PBEsol run on ordered In0.75Ga0.25N (No. 156) finished: volume = 14.5 Å³/atom
PBE run on ordered Ba0.5Ca0.5F2 (No. 166), biaxially strained by -0.75% in the (11-20) plane finished: volume = 17.4 Å³/atom
PBE run on Hf2ZrAl (Pmm2), +1.6% biaxial strain in the (010) plane finished: volume = 21.4 Å³/atom
r2SCAN run on MgCd3ZnTe5 (Cm) finished: volume = 33.5 Å³/atom